Relaxed structures from a DFT study of F on C's site at the threading edge (a-type) dislocation in SiC (P63mc)

They can include metastable forms and reference structures, such as a clean host or a free molecule. Learned potentials proposed many of the starting structures, and made any amorphous part.

The defect in the perfect supercell (C239FSi240, charge +2, net moment 1 μB), relaxed in r2SCAN:
480
Lattice="15.3883 -15.992 0 15.3883 15.992 0 0 0 10.0766" pbc="T T T"
Si 12.306 -10.652 0.001
Si 10.77 -7.991 0
Si 13.848 -7.988 0.001
Si 16.927 -7.989 0
Si 20.004 -7.992 -0.001
Si 12.312 -5.327 -0.001
Si 15.388 -5.326 0
Si 18.464 -5.327 0
Si 21.54 -5.33 0
Si 24.615 -5.333 0
Si 13.85 -2.663 -0.001
Si 16.925 -2.663 0
Si 20 -2.664 0.001
Si 23.074 -2.666 0.001
Si 15.388 0.001 -0.001
Si 18.462 0.001 0
Si 21.536 0.001 0.001
Si 24.61 0 0.001
Si 16.925 2.665 -0.001
Si 20 2.666 0
Si 23.075 2.668 0.002
Si 26.151 2.67 0.007
Si 21.541 5.331 0
Si 24.616 5.334 0.002
Si 7.692 7.997 -0.001
F 0.37 -0.213 1.557
C 13.816 -13.305 1.887
C 16.919 -13.341 1.882
C 15.384 -10.658 1.89
C 18.467 -10.661 1.885
C 12.297 -10.65 1.89
C 7.693 -7.996 1.887
C 10.768 -7.992 1.889
C 13.847 -7.993 1.89
C 16.926 -7.995 1.889
C 20.004 -7.996 1.888
C 6.158 -5.333 1.883
C 9.234 -5.329 1.886
C 12.31 -5.329 1.888
C 15.388 -5.329 1.889
C 18.465 -5.33 1.889
C 21.542 -5.33 1.889
C 24.619 -5.33 1.889
C 4.626 -2.67 1.878
C 7.699 -2.665 1.883
C 10.774 -2.664 1.886
C 13.85 -2.664 1.887
C 16.926 -2.664 1.888
C 20.002 -2.664 1.889
C 23.078 -2.664 1.89
C 26.155 -2.662 1.89
C 3.11 0.001 1.868
C 6.171 0.003 1.878
C 9.239 0.002 1.884
C 12.312 0.002 1.886
C 15.388 0.001 1.887
C 18.463 0.001 1.888
C 21.537 0.002 1.89
C 24.604 0.006 1.89
C 27.663 0.019 1.887
C 4.613 2.663 1.884
C 7.695 2.667 1.885
C 10.772 2.667 1.886
C 13.849 2.667 1.887
C 16.925 2.667 1.887
C 20.001 2.667 1.889
C 23.076 2.668 1.891
C 26.149 2.671 1.896
C 6.155 5.33 1.886
C 9.233 5.332 1.886
C 12.31 5.333 1.886
C 15.387 5.332 1.886
C 18.463 5.331 1.887
C 21.541 5.331 1.888
C 24.616 5.334 1.89
C 7.693 7.996 1.888
C 10.771 7.998 1.887
C 13.849 7.998 1.886
C 16.926 7.996 1.885
C 20.005 7.992 1.885
C 18.471 10.648 1.879
C 12.311 10.661 1.885
C 15.388 10.667 1.884
C 13.858 13.342 1.882
C 16.943 13.3 1.868
Si 13.83 -11.504 2.529
Si 16.931 -11.52 2.522
Si 9.23 -8.88 2.521
Si 12.304 -8.868 2.523
Si 15.387 -8.87 2.522
Si 18.466 -8.875 2.521
Si 21.543 -8.882 2.519
Si 7.699 -6.221 2.517
Si 10.772 -6.214 2.519
Si 13.849 -6.212 2.52
Si 16.926 -6.213 2.52
Si 20.002 -6.216 2.52
Si 23.077 -6.22 2.52
Si 6.172 -3.561 2.514
Si 9.24 -3.554 2.517
Si 12.313 -3.551 2.519
Si 15.388 -3.551 2.52
Si 18.463 -3.552 2.52
Si 21.536 -3.554 2.521
Si 24.607 -3.559 2.522
Si 1.751 -1.01 2.537
Si 4.665 -0.898 2.511
Si 7.711 -0.89 2.515
Si 10.778 -0.888 2.517
Si 13.851 -0.887 2.519
Si 16.924 -0.887 2.52
Si 19.997 -0.888 2.521
Si 23.064 -0.889 2.523
Si 26.11 -0.893 2.53
Si 3.089 1.78 2.524
Si 6.165 1.78 2.516
Si 9.238 1.778 2.517
Si 12.312 1.778 2.518
Si 15.387 1.777 2.519
Si 18.461 1.777 2.52
Si 21.534 1.779 2.522
Si 24.604 1.783 2.526
Si 27.669 1.794 2.538
Si 4.622 4.446 2.518
Si 7.697 4.445 2.517
Si 10.773 4.443 2.518
Si 13.849 4.441 2.518
Si 16.925 4.441 2.518
Si 20.001 4.442 2.52
Si 23.075 4.445 2.522
Si 26.146 4.453 2.525
Si 9.232 7.107 2.519
Si 12.309 7.106 2.518
Si 15.387 7.104 2.518
Si 18.466 7.104 2.517
Si 21.544 7.105 2.518
Si 10.764 9.768 2.52
Si 13.849 9.767 2.518
Si 16.929 9.765 2.516
Si 20.015 9.762 2.515
Si 12.287 12.421 2.522
Si 15.391 12.428 2.524
Si 18.5 12.403 2.512
Si 15.349 -13.961 2.628
Si 28.998 -0.981 2.628
C 15.379 -14.19 4.446
C 13.842 -11.542 4.421
C 16.927 -11.543 4.412
C 9.231 -8.882 4.415
C 12.308 -8.88 4.417
C 15.387 -8.882 4.415
C 18.465 -8.882 4.414
C 21.543 -8.883 4.413
C 7.695 -6.219 4.411
C 10.772 -6.217 4.413
C 13.849 -6.217 4.415
C 16.926 -6.218 4.414
C 20.004 -6.218 4.414
C 23.081 -6.218 4.414
C 6.159 -3.555 4.407
C 9.235 -3.553 4.411
C 12.311 -3.553 4.413
C 15.388 -3.553 4.414
C 18.464 -3.553 4.414
C 21.541 -3.553 4.415
C 24.618 -3.553 4.416
C 1.53 -0.882 4.368
C 4.622 -0.889 4.402
C 7.698 -0.889 4.408
C 10.773 -0.888 4.411
C 13.849 -0.888 4.413
C 16.925 -0.888 4.414
C 20.001 -0.888 4.415
C 23.076 -0.887 4.417
C 26.149 -0.885 4.421
C 29.212 -0.892 4.446
C 3.076 1.781 4.41
C 6.156 1.778 4.409
C 9.234 1.778 4.411
C 12.31 1.778 4.412
C 15.387 1.778 4.413
C 18.463 1.778 4.414
C 21.54 1.778 4.416
C 24.615 1.779 4.419
C 27.691 1.782 4.426
C 4.616 4.444 4.412
C 7.694 4.443 4.412
C 10.771 4.443 4.412
C 13.848 4.443 4.412
C 16.925 4.443 4.413
C 20.002 4.443 4.414
C 23.079 4.444 4.416
C 26.155 4.446 4.419
C 9.232 7.108 4.413
C 12.309 7.109 4.412
C 15.387 7.108 4.412
C 18.465 7.108 4.412
C 21.543 7.108 4.413
C 10.769 9.773 4.414
C 13.848 9.773 4.412
C 16.927 9.773 4.41
C 20.007 9.772 4.409
C 12.305 12.436 4.412
C 15.385 12.439 4.41
C 18.47 12.436 4.402
Si 18.474 -10.651 5.039
Si 12.298 -10.648 5.045
Si 15.386 -10.649 5.043
Si 7.692 -7.995 5.037
Si 10.767 -7.99 5.04
Si 13.847 -7.988 5.04
Si 16.927 -7.989 5.039
Si 20.007 -7.991 5.038
Si 6.16 -5.334 5.034
Si 9.235 -5.329 5.036
Si 12.311 -5.327 5.038
Si 15.388 -5.327 5.039
Si 18.465 -5.327 5.039
Si 21.541 -5.329 5.039
Si 24.616 -5.333 5.039
Si 4.628 -2.671 5.031
Si 7.701 -2.666 5.034
Si 10.775 -2.664 5.036
Si 13.85 -2.663 5.037
Si 16.925 -2.663 5.038
Si 20 -2.664 5.039
Si 23.074 -2.665 5.041
Si 26.148 -2.669 5.043
Si 3.099 0.01 5.024
Si 6.169 0.002 5.033
Si 9.24 0.001 5.035
Si 12.313 0.001 5.036
Si 15.387 0.001 5.037
Si 18.461 0.001 5.039
Si 21.534 0.002 5.041
Si 24.602 0.005 5.045
Si 30.768 0.005 5.014
Si 4.629 2.674 5.035
Si 7.701 2.668 5.035
Si 10.775 2.666 5.036
Si 13.849 2.665 5.037
Si 16.924 2.665 5.037
Si 19.998 2.667 5.039
Si 23.071 2.67 5.041
Si 26.14 2.676 5.046
Si 6.161 5.335 5.037
Si 9.235 5.331 5.036
Si 12.311 5.329 5.036
Si 15.387 5.328 5.037
Si 18.463 5.329 5.037
Si 21.538 5.332 5.038
Si 24.612 5.337 5.041
Si 7.694 7.997 5.038
Si 10.77 7.992 5.037
Si 13.848 7.99 5.036
Si 16.927 7.99 5.035
Si 20.005 7.992 5.035
Si 15.387 10.647 5.035
Si 12.306 10.65 5.039
Si 18.471 10.65 5.033
Si 16.93 13.305 5.024
Si 13.818 -13.302 5.064
Si 16.948 -13.302 5.05
Si 27.662 0.015 5.064
Si 13.839 13.297 5.05
C 13.845 -13.323 6.944
C 16.931 -13.317 6.926
C 12.308 -10.659 6.932
C 15.387 -10.659 6.929
C 18.466 -10.659 6.927
C 7.694 -7.995 6.926
C 10.771 -7.994 6.928
C 13.849 -7.995 6.928
C 16.926 -7.995 6.927
C 20.004 -7.994 6.926
C 6.157 -5.331 6.922
C 9.234 -5.33 6.925
C 12.311 -5.33 6.926
C 15.388 -5.33 6.927
C 18.465 -5.33 6.927
C 21.542 -5.329 6.927
C 24.619 -5.33 6.927
C 4.622 -2.667 6.917
C 7.697 -2.666 6.921
C 10.773 -2.665 6.924
C 13.85 -2.665 6.926
C 16.926 -2.665 6.927
C 20.003 -2.664 6.927
C 23.08 -2.664 6.929
C 26.157 -2.665 6.929
C 0.006 -0.003 6.91
C 3.085 -0.004 6.905
C 6.16 -0.001 6.919
C 9.236 0 6.923
C 12.311 0.001 6.925
C 15.388 0.001 6.926
C 18.464 0.001 6.927
C 21.541 0.001 6.929
C 24.618 0.002 6.933
C 27.694 0.003 6.944
C 4.618 2.667 6.923
C 7.695 2.667 6.923
C 10.772 2.666 6.924
C 13.849 2.666 6.925
C 16.925 2.666 6.926
C 20.002 2.666 6.927
C 23.079 2.667 6.93
C 26.155 2.668 6.934
C 6.155 5.332 6.925
C 9.232 5.332 6.925
C 12.31 5.332 6.925
C 15.387 5.331 6.925
C 18.464 5.331 6.925
C 21.542 5.331 6.927
C 24.618 5.332 6.929
C 7.693 7.997 6.926
C 10.77 7.997 6.926
C 13.848 7.996 6.925
C 16.926 7.996 6.923
C 20.005 7.995 6.923
C 12.309 10.661 6.927
C 15.387 10.66 6.923
C 18.469 10.659 6.92
C 13.843 13.32 6.926
C 16.935 13.324 6.905
Si 3.091 -1.784 7.538
Si 1.565 0.9 7.513
Si 4.633 0.892 7.544
Si 29.23 0.893 7.541
Si 16.932 11.535 7.544
Si 15.392 14.187 7.513
Si 12.296 -12.428 7.567
Si 15.389 -12.426 7.558
Si 18.478 -12.428 7.558
Si 10.764 -9.767 7.56
Si 13.845 -9.765 7.56
Si 16.929 -9.765 7.558
Si 20.009 -9.767 7.557
Si 9.231 -7.105 7.557
Si 12.309 -7.103 7.559
Si 15.387 -7.102 7.559
Si 18.466 -7.103 7.558
Si 21.544 -7.105 7.558
Si 4.623 -4.449 7.55
Si 7.698 -4.443 7.554
Si 10.773 -4.44 7.556
Si 13.85 -4.439 7.558
Si 16.926 -4.439 7.558
Si 20.002 -4.44 7.559
Si 23.078 -4.442 7.559
Si 26.154 -4.447 7.558
Si 6.166 -1.778 7.55
Si 9.239 -1.776 7.554
Si 12.313 -1.775 7.556
Si 15.388 -1.775 7.558
Si 18.463 -1.775 7.558
Si 21.538 -1.775 7.559
Si 24.612 -1.776 7.56
Si 27.688 -1.783 7.558
Si 7.704 0.891 7.552
Si 10.776 0.89 7.555
Si 13.85 0.889 7.556
Si 16.925 0.889 7.558
Si 19.999 0.89 7.559
Si 23.072 0.892 7.561
Si 26.144 0.896 7.567
Si 6.163 3.558 7.555
Si 9.237 3.555 7.555
Si 12.312 3.554 7.556
Si 15.387 3.553 7.557
Si 18.462 3.553 7.557
Si 21.537 3.556 7.559
Si 24.61 3.56 7.562
Si 7.697 6.221 7.557
Si 10.772 6.218 7.556
Si 13.849 6.216 7.556
Si 16.926 6.216 7.556
Si 20.002 6.217 7.556
Si 23.077 6.221 7.559
Si 9.231 8.883 7.558
Si 12.308 8.878 7.556
Si 15.388 8.876 7.555
Si 18.467 8.877 7.553
Si 21.544 8.882 7.555
Si 13.846 11.535 7.558
C 4.619 -4.445 9.445
C 7.696 -4.442 9.448
C 3.086 -1.781 9.436
C 6.16 -1.777 9.445
C 9.236 -1.776 9.448
C 1.567 0.894 9.417
C 4.626 0.889 9.44
C 7.699 0.89 9.446
C 10.774 0.89 9.449
C 6.155 3.554 9.45
C 9.233 3.556 9.45
C 15.388 8.886 9.45
C 18.467 8.881 9.447
C 21.544 8.883 9.449
C 16.931 11.543 9.44
C 15.398 14.189 9.417
C 12.31 -12.442 9.461
C 15.388 -12.437 9.454
C 18.465 -12.44 9.454
C 10.769 -9.773 9.454
C 13.847 -9.772 9.455
C 16.926 -9.772 9.453
C 20.004 -9.773 9.451
C 9.232 -7.107 9.451
C 12.31 -7.107 9.453
C 15.387 -7.107 9.453
C 18.465 -7.107 9.453
C 21.543 -7.107 9.452
C 10.772 -4.441 9.451
C 13.849 -4.441 9.452
C 16.927 -4.441 9.453
C 20.004 -4.441 9.453
C 23.081 -4.441 9.453
C 26.159 -4.441 9.453
C 12.312 -1.776 9.45
C 15.388 -1.776 9.452
C 18.465 -1.776 9.453
C 21.542 -1.775 9.454
C 24.619 -1.775 9.455
C 27.698 -1.777 9.454
C 13.85 0.89 9.451
C 16.926 0.89 9.452
C 20.003 0.89 9.453
C 23.081 0.891 9.455
C 26.163 0.891 9.461
C 29.257 0.877 9.477
C 12.31 3.556 9.45
C 15.387 3.555 9.451
C 18.464 3.555 9.452
C 21.541 3.555 9.453
C 24.619 3.554 9.457
C 7.694 6.22 9.451
C 10.771 6.221 9.451
C 13.849 6.221 9.45
C 16.926 6.22 9.45
C 20.003 6.218 9.45
C 23.08 6.219 9.453
C 9.232 8.885 9.452
C 12.31 8.886 9.451
C 13.85 11.553 9.454
Si 0.045 -0.026 9.804
Si 3.111 -0.009 10.046
Si 16.952 13.304 10.046
Si 13.851 -13.31 10.072
Si 16.926 -13.315 10.06
Si 18.468 -10.653 10.073
Si 15.387 -10.648 10.075
Si 7.694 -7.996 10.075
Si 6.163 -5.335 10.071
Si 9.236 -5.33 10.074
Si 4.634 -2.674 10.064
Si 7.704 -2.667 10.071
Si 10.776 -2.664 10.074
Si 26.147 -2.67 10.075
Si 6.172 -0.001 10.065
Si 9.241 0.001 10.072
Si 12.314 0.001 10.074
Si 27.686 -0.009 10.072
Si 4.624 2.668 10.071
Si 7.7 2.667 10.072
Si 10.774 2.666 10.074
Si 13.849 2.666 10.075
Si 6.158 5.334 10.074
Si 9.234 5.332 10.074
Si 12.31 5.33 10.075
Si 15.387 5.329 10.075
Si 18.464 5.329 10.075
Si 10.769 7.995 10.075
Si 13.848 7.993 10.074
Si 16.927 7.992 10.073
Si 20.007 7.991 10.073
Si 18.476 10.649 10.066
Si 12.305 10.656 10.073
Si 15.389 10.655 10.071
Si 13.839 13.323 10.06

The defect in the perfect supercell (C239FSi240, net moment 1 μB), relaxed in r2SCAN:
480
Lattice="15.3883 -15.992 0 15.3883 15.992 0 0 0 10.0766" pbc="T T T"
Si 13.827 -13.303 0.021
Si 12.3 -10.65 0.01
Si 15.36 -10.594 0.021
Si 18.463 -10.644 0.018
Si 13.84 -7.972 0.007
Si 16.929 -7.981 0.01
Si 20.006 -7.993 0.005
Si 15.39 -5.323 0.002
Si 18.469 -5.326 0.003
Si 21.544 -5.331 0.002
Si 24.621 -5.335 0.002
Si 16.929 -2.662 -0.001
Si 20.006 -2.664 0.001
Si 23.08 -2.667 0.003
Si 26.152 -2.673 0.004
Si 21.54 -0.001 0.002
Si 24.61 -0.002 0.006
Si 27.672 -0.016 0.026
Si 23.08 2.664 0.002
Si 26.152 2.663 0.01
Si 24.619 5.33 0.001
Si 7.695 7.993 -0.001
Si 12.309 10.656 0
Si 13.833 13.333 0.022
Si 16.85 -13.072 0.136
Si 30.327 -0.234 0.203
C 4.617 -2.67 1.846
C 3.036 0.029 1.761
C 6.158 0.004 1.847
C 13.847 -13.32 1.908
C 12.309 -10.655 1.898
C 15.384 -10.636 1.914
C 18.464 -10.647 1.906
C 7.696 -7.998 1.881
C 10.773 -7.993 1.887
C 13.847 -7.983 1.895
C 16.928 -7.987 1.899
C 20.006 -7.992 1.893
C 6.159 -5.334 1.869
C 9.236 -5.331 1.877
C 12.311 -5.325 1.885
C 15.389 -5.325 1.89
C 18.468 -5.327 1.892
C 21.544 -5.331 1.891
C 24.62 -5.334 1.89
C 7.698 -2.667 1.863
C 10.775 -2.663 1.876
C 13.852 -2.662 1.883
C 16.929 -2.663 1.888
C 20.006 -2.665 1.89
C 23.081 -2.667 1.892
C 26.158 -2.669 1.895
C 9.236 0.001 1.869
C 12.313 0.001 1.878
C 15.39 0.001 1.884
C 18.467 0 1.887
C 21.541 -0.001 1.89
C 24.613 -0.002 1.895
C 27.675 0.005 1.917
C 4.615 2.667 1.874
C 7.694 2.664 1.873
C 10.773 2.665 1.878
C 13.851 2.665 1.881
C 16.929 2.665 1.884
C 20.006 2.664 1.886
C 23.082 2.664 1.891
C 26.158 2.668 1.898
C 6.155 5.33 1.886
C 9.233 5.328 1.882
C 12.312 5.329 1.882
C 15.39 5.329 1.882
C 18.468 5.329 1.882
C 21.545 5.329 1.885
C 24.622 5.331 1.89
C 7.694 7.994 1.888
C 10.771 7.991 1.886
C 13.851 7.993 1.883
C 16.93 7.992 1.879
C 20.008 7.993 1.878
C 12.307 10.654 1.889
C 15.391 10.656 1.881
C 18.469 10.658 1.87
C 13.843 13.306 1.91
C 16.928 13.327 1.867
C 16.916 -13.256 1.959
C 30.76 0.009 1.964
Si 4.603 -0.88 2.432
Si 13.847 -11.538 2.538
Si 9.234 -8.884 2.517
Si 12.31 -8.878 2.525
Si 15.384 -8.864 2.536
Si 18.469 -8.871 2.532
Si 21.545 -8.884 2.52
Si 7.697 -6.22 2.506
Si 10.774 -6.216 2.514
Si 13.849 -6.209 2.522
Si 16.929 -6.211 2.525
Si 20.007 -6.215 2.523
Si 23.083 -6.221 2.521
Si 6.159 -3.554 2.49
Si 9.236 -3.554 2.503
Si 18.468 -3.551 2.521
Si 21.544 -3.554 2.522
Si 24.62 -3.557 2.523
Si 12.312 -3.55 2.513
Si 15.39 -3.549 2.518
Si 1.539 -0.882 2.485
Si 7.696 -0.891 2.491
Si 10.774 -0.888 2.506
Si 13.852 -0.886 2.513
Si 16.929 -0.887 2.517
Si 20.005 -0.888 2.52
Si 23.079 -0.89 2.524
Si 26.149 -0.89 2.534
Si 29.212 -0.903 2.537
Si 3.069 1.786 2.487
Si 6.156 1.775 2.497
Si 9.234 1.776 2.504
Si 12.312 1.777 2.51
Si 15.39 1.778 2.514
Si 18.467 1.777 2.517
Si 21.544 1.776 2.52
Si 24.62 1.774 2.526
Si 27.69 1.776 2.539
Si 4.617 4.445 2.518
Si 7.695 4.44 2.511
Si 10.773 4.441 2.512
Si 13.851 4.442 2.513
Si 16.929 4.442 2.514
Si 20.006 4.441 2.516
Si 23.083 4.441 2.52
Si 26.159 4.443 2.526
Si 9.233 7.105 2.516
Si 12.312 7.106 2.515
Si 15.39 7.106 2.513
Si 18.468 7.106 2.511
Si 21.546 7.106 2.512
Si 10.771 9.768 2.519
Si 13.85 9.771 2.515
Si 16.93 9.77 2.507
Si 20.008 9.771 2.503
Si 12.307 12.426 2.529
Si 15.387 12.43 2.515
Si 18.468 12.436 2.493
Si 15.382 -14.199 2.558
Si 16.925 -11.502 2.583
C 4.631 -0.898 4.33
C 15.391 -14.215 4.445
C 13.854 -11.548 4.431
C 9.238 -8.887 4.412
C 12.314 -8.883 4.419
C 15.39 -8.879 4.429
C 18.467 -8.883 4.426
C 21.544 -8.886 4.415
C 7.701 -6.224 4.401
C 10.777 -6.22 4.409
C 13.852 -6.215 4.416
C 16.929 -6.216 4.419
C 20.006 -6.219 4.418
C 23.082 -6.221 4.415
C 6.167 -3.562 4.382
C 9.241 -3.557 4.397
C 12.315 -3.553 4.407
C 15.391 -3.552 4.413
C 18.468 -3.553 4.416
C 21.544 -3.555 4.417
C 24.62 -3.557 4.417
C 1.552 -0.893 4.386
C 7.705 -0.893 4.383
C 10.778 -0.889 4.4
C 13.853 -0.888 4.407
C 16.93 -0.888 4.412
C 20.006 -0.889 4.415
C 23.083 -0.89 4.418
C 26.16 -0.892 4.427
C 29.24 -0.894 4.444
C 3.08 1.768 4.39
C 6.158 1.775 4.393
C 9.236 1.776 4.399
C 12.313 1.777 4.405
C 15.39 1.777 4.409
C 18.468 1.776 4.412
C 21.546 1.776 4.415
C 24.625 1.775 4.421
C 27.705 1.777 4.433
C 4.615 4.442 4.412
C 7.695 4.441 4.406
C 10.773 4.441 4.406
C 13.851 4.442 4.407
C 16.929 4.441 4.408
C 20.007 4.441 4.41
C 23.086 4.44 4.414
C 26.164 4.441 4.421
C 9.233 7.105 4.411
C 12.311 7.106 4.409
C 15.39 7.106 4.407
C 18.469 7.105 4.406
C 21.548 7.105 4.407
C 10.772 9.77 4.414
C 13.851 9.771 4.41
C 16.93 9.77 4.403
C 20.01 9.768 4.398
C 12.309 12.434 4.422
C 15.392 12.434 4.407
C 18.473 12.431 4.386
C 16.929 -11.547 4.466
Si 12.312 -10.66 5.047
Si 7.698 -7.999 5.03
Si 10.774 -7.996 5.037
Si 13.85 -7.991 5.045
Si 16.929 -7.991 5.048
Si 20.008 -7.995 5.043
Si 6.162 -5.336 5.018
Si 9.238 -5.333 5.026
Si 12.313 -5.328 5.034
Si 15.391 -5.327 5.04
Si 18.468 -5.328 5.042
Si 21.546 -5.331 5.041
Si 24.622 -5.333 5.039
Si 4.629 -2.672 4.988
Si 7.702 -2.67 5.013
Si 10.777 -2.666 5.025
Si 13.853 -2.664 5.033
Si 16.93 -2.664 5.037
Si 20.007 -2.665 5.04
Si 23.084 -2.667 5.041
Si 26.159 -2.67 5.044
Si 3.107 -0.022 4.973
Si 6.164 -0.01 4.991
Si 9.239 -0.003 5.018
Si 12.315 0 5.028
Si 15.391 0.001 5.033
Si 18.468 0 5.037
Si 21.545 -0.001 5.04
Si 24.623 -0.003 5.046
Si 4.617 2.662 5.02
Si 7.696 2.663 5.023
Si 10.774 2.664 5.027
Si 13.851 2.665 5.031
Si 16.929 2.665 5.033
Si 20.007 2.664 5.036
Si 23.085 2.663 5.04
Si 26.163 2.663 5.049
Si 6.157 5.329 5.035
Si 9.234 5.329 5.032
Si 12.312 5.33 5.032
Si 15.39 5.33 5.032
Si 18.468 5.329 5.032
Si 21.546 5.329 5.034
Si 24.624 5.329 5.04
Si 7.696 7.994 5.037
Si 10.773 7.994 5.035
Si 13.851 7.994 5.033
Si 16.929 7.994 5.029
Si 20.008 7.993 5.027
Si 12.312 10.658 5.04
Si 15.391 10.658 5.031
Si 18.471 10.657 5.019
Si 13.852 13.321 5.046
Si 16.934 13.321 5.013
Si 13.853 -13.325 5.061
Si 16.936 -13.349 5.071
Si 15.387 -10.655 5.063
Si 18.472 -10.659 5.059
Si 0.021 -0.007 5.057
Si 27.703 -0.005 5.055
C 3.172 -0.06 6.824
C 12.315 -10.662 6.937
C 15.395 -10.665 6.946
C 18.47 -10.668 6.947
C 7.7 -8.002 6.919
C 10.776 -7.997 6.926
C 13.853 -7.994 6.932
C 16.93 -7.995 6.936
C 20.006 -7.998 6.933
C 6.168 -5.343 6.906
C 9.24 -5.335 6.915
C 12.315 -5.33 6.923
C 15.391 -5.329 6.928
C 18.469 -5.33 6.93
C 21.545 -5.332 6.929
C 24.622 -5.333 6.928
C 4.646 -2.691 6.878
C 7.708 -2.673 6.902
C 10.78 -2.667 6.914
C 13.854 -2.665 6.921
C 16.93 -2.665 6.926
C 20.007 -2.666 6.928
C 23.084 -2.667 6.93
C 26.161 -2.669 6.929
C 6.187 -0.013 6.881
C 9.246 -0.004 6.906
C 12.317 -0.001 6.916
C 15.392 0 6.922
C 18.469 0 6.925
C 21.546 -0.001 6.928
C 24.626 -0.002 6.934
C 27.714 -0.002 6.941
C 4.62 2.663 6.912
C 7.698 2.663 6.912
C 10.774 2.664 6.916
C 13.852 2.665 6.92
C 16.929 2.664 6.922
C 20.007 2.664 6.925
C 23.086 2.663 6.929
C 26.166 2.663 6.937
C 6.156 5.329 6.924
C 9.234 5.329 6.92
C 12.312 5.329 6.92
C 15.39 5.329 6.92
C 18.468 5.328 6.921
C 21.547 5.328 6.923
C 24.625 5.328 6.928
C 7.695 7.994 6.926
C 10.772 7.993 6.924
C 13.85 7.993 6.921
C 16.929 7.992 6.918
C 20.009 7.991 6.916
C 12.312 10.657 6.928
C 15.39 10.656 6.921
C 18.472 10.654 6.908
C 13.857 13.32 6.934
C 16.937 13.314 6.9
C 16.95 -13.378 6.986
C 13.862 -13.327 6.95
C 0.051 -0.007 6.972
Si 4.63 -4.459 7.529
Si 7.702 -4.448 7.539
Si 10.776 -4.442 7.548
Si 3.113 -1.82 7.497
Si 6.17 -1.787 7.522
Si 9.242 -1.78 7.539
Si 12.316 -1.777 7.549
Si 4.662 0.874 7.501
Si 7.711 0.883 7.531
Si 10.78 0.887 7.544
Si 6.159 3.55 7.546
Si 9.236 3.552 7.547
Si 12.313 3.553 7.55
Si 18.469 8.879 7.545
Si 21.55 8.876 7.545
Si 16.933 11.541 7.542
Si 18.466 -12.452 7.57
Si 12.314 -12.44 7.572
Si 15.402 -12.445 7.582
Si 10.773 -9.773 7.561
Si 13.849 -9.769 7.569
Si 16.93 -9.77 7.57
Si 20.008 -9.775 7.564
Si 9.236 -7.11 7.551
Si 12.312 -7.105 7.558
Si 15.39 -7.104 7.563
Si 18.469 -7.105 7.563
Si 21.546 -7.109 7.56
Si 13.852 -4.44 7.555
Si 16.93 -4.44 7.559
Si 20.008 -4.442 7.56
Si 23.084 -4.444 7.56
Si 26.162 -4.445 7.561
Si 15.392 -1.776 7.554
Si 18.469 -1.776 7.558
Si 21.546 -1.778 7.56
Si 24.624 -1.779 7.563
Si 27.701 -1.783 7.562
Si 1.702 0.773 7.579
Si 13.854 0.888 7.55
Si 16.93 0.888 7.554
Si 20.007 0.888 7.557
Si 23.085 0.887 7.562
Si 26.167 0.885 7.572
Si 29.262 0.884 7.573
Si 15.39 3.553 7.552
Si 18.468 3.552 7.553
Si 21.546 3.552 7.557
Si 24.624 3.551 7.563
Si 7.696 6.217 7.554
Si 10.773 6.217 7.553
Si 13.851 6.217 7.552
Si 16.929 6.217 7.551
Si 20.007 6.216 7.551
Si 23.086 6.215 7.554
Si 9.234 8.882 7.557
Si 12.312 8.881 7.556
Si 15.39 8.881 7.551
Si 13.852 11.545 7.563
Si 15.404 14.205 7.555
C 9.233 -7.107 9.445
C 4.628 -4.461 9.424
C 7.699 -4.446 9.434
C 10.773 -4.439 9.443
C 3.102 -1.832 9.39
C 6.166 -1.783 9.418
C 9.239 -1.777 9.433
C 12.315 -1.775 9.443
C 15.391 -1.775 9.449
C 4.655 0.889 9.393
C 7.708 0.887 9.425
C 10.779 0.888 9.439
C 13.853 0.889 9.445
C 16.929 0.888 9.449
C 6.147 3.551 9.442
C 9.232 3.552 9.441
C 12.312 3.553 9.444
C 15.39 3.553 9.446
C 18.467 3.552 9.448
C 7.693 6.216 9.449
C 10.771 6.216 9.447
C 13.85 6.216 9.446
C 16.928 6.216 9.445
C 20.006 6.215 9.445
C 23.083 6.216 9.449
C 15.389 8.881 9.446
C 18.468 8.878 9.439
C 21.548 8.876 9.44
C 16.929 11.542 9.437
C 15.406 14.187 9.439
C 18.439 -12.455 9.474
C 12.297 -12.427 9.466
C 15.339 -12.347 9.477
C 10.767 -9.768 9.456
C 16.925 -9.757 9.466
C 20.003 -9.775 9.459
C 13.828 -9.739 9.464
C 12.305 -7.095 9.452
C 15.388 -7.1 9.458
C 18.469 -7.102 9.458
C 21.544 -7.11 9.455
C 13.851 -4.438 9.45
C 16.93 -4.439 9.454
C 20.007 -4.441 9.455
C 23.082 -4.445 9.455
C 26.157 -4.449 9.455
C 18.468 -1.776 9.452
C 21.543 -1.778 9.454
C 24.616 -1.78 9.458
C 27.681 -1.787 9.45
C 20.004 0.888 9.452
C 23.075 0.887 9.456
C 26.14 0.887 9.465
C 29.175 0.925 9.452
C 21.543 3.552 9.451
C 24.618 3.554 9.457
C 9.232 8.88 9.452
C 12.309 8.879 9.45
C 13.845 11.545 9.457
F 16.388 -14.631 9.924
Si 3.09 -0.029 9.865
Si 4.634 -2.687 10.039
Si 6.173 -0.006 10.039
Si 7.696 -8 10.069
Si 10.77 -7.991 10.075
Si 6.162 -5.341 10.057
Si 9.236 -5.331 10.065
Si 12.309 -5.322 10.073
Si 7.702 -2.669 10.051
Si 10.775 -2.663 10.064
Si 13.852 -2.662 10.071
Si 9.242 0 10.057
Si 12.315 0.001 10.066
Si 15.391 0.001 10.071
Si 18.466 0.001 10.075
Si 4.616 2.649 10.067
Si 7.694 2.661 10.06
Si 10.773 2.664 10.065
Si 13.851 2.665 10.069
Si 16.928 2.665 10.072
Si 20.005 2.664 10.074
Si 6.157 5.327 10.075
Si 9.234 5.328 10.07
Si 12.312 5.329 10.07
Si 15.39 5.329 10.07
Si 18.467 5.329 10.07
Si 21.544 5.329 10.072
Si 10.772 7.992 10.074
Si 13.85 7.993 10.071
Si 16.928 7.993 10.067
Si 20.007 7.992 10.065
Si 15.387 10.659 10.069
Si 18.47 10.654 10.057
Si 16.944 13.316 10.057
